Within HSE06, Na2CO3 in P63/mmc (-1.5% biaxial strain in the (0001) plane, other dimensions held) is found to have a computed energy band gap of 5.04 eV.

Within r2SCAN+SOC, ordered Hf0.75Ti0.25TaSi in Amm2 (+1% (001) biaxial strain) is found to have a computed energy band gap of 0.00 eV.

O3-NaScO2 was studied in AM05, where its computed energy band gap equals 3.99 eV.

Nb2AuC in P6_3/mmc (+3% (11-20) biaxial strain) was studied in MS2, where its computed energy band gap equals 0.00 eV.